compound & space group & system & functional & remark & result \\
\hline
La2Ni4GeSb3 & P-4m2 & Bi substituting for Sb (4-fold site), 1 in 12 & MS0 & - & density of electronic states g(E) within roughly 0.4 eV on either side of the Fermi level 0.511 states/eV per atom \\
CoZrC & No. 189 & neutral carbon vacancy (VC) (9-fold site), 27 atoms/cell & DFT-HSE06 & - & density of electronic states g(E) within roughly 0.4 eV on either side of the Fermi level 0.241 states/eV per atom; spin polarization near the Fermi level 19.43 %; total magnetic moment per cell 11.16 μ_B; maximum local spin moment 1.588 μ_B \\
TlHg₂WF₆ & No. 71 & sulfur-on-fluorine substitution (SF) (site 1 of 2), on 1 of 18 sublattice sites & DFT-r2SCAN & - & density of electronic states g(E) within roughly 0.4 eV on either side of the Fermi level 0.765 states/eV per atom \\
RhCoP & P4/nmm & neutral Co vacancy, 24-atom cell & DFT-HSE06 & - & density of electronic states g(E) within roughly 0.4 eV on either side of the Fermi level 0.497 states/eV per atom \\
GaCoMnNb & No. 216 & neutral gallium vacancy (VGa), 32 atoms/cell & DFT-PBEsol & doubtful: the average over energy may be far from the value at the Fermi level itself, and can even change the other way & density of electronic states g(E) within roughly 0.4 eV on either side of the Fermi level 1.131 states/eV per atom \\
AlB2-type MgB₂ & - & - & r2SCAN+rVV10 & - & density of electronic states g(E) within roughly 0.4 eV on either side of the Fermi level 0.213 states/eV per atom \\
Co₅Hf & No. 216 & nickel-on-cobalt substitution (NiCo) (16-fold site), on 1 of 20 sublattice sites & DFT-HSE06 & doubtful: the cells may be in different spin or electronic states, so their differences needn't come from the stated change & density of electronic states g(E) within roughly 0.4 eV on either side of the Fermi level 0.447 states/eV per atom; spin polarization near the Fermi level -30.59 %; total magnetic moment per cell 33.25 μ_B; maximum local spin moment 2.012 μ_B \\
Ga₃ZnAg₄Ca₂ & No. 115 & neutral calcium vacancy (VCa), 30 atoms/cell & DFT-r2SCAN & - & density of electronic states g(E) within roughly 0.4 eV on either side of the Fermi level 0.440 states/eV per atom \\